DFT results

short-circuited Pt(001)/wurtzite AlN(0001)/Pt(001) capacitor, 8 cation layers thick, fcc Pt strained to match the film, abrupt interfaces, single domain | PBEsol with a finer k-mesh on r2SCAN+rVV10 geometries (remark: the same calculation in HSE06 missed its lab check) | electron injection barrier at the electrode from which the polarization points away: 2.97 eV | electron barrier Φe at the interface with positive bound polarization charge: 3.10 eV | p-type SBH (polarization away from the interface): 1.26 eV | hole SBH at the interface on the head side of the polarization vector: 1.13 eV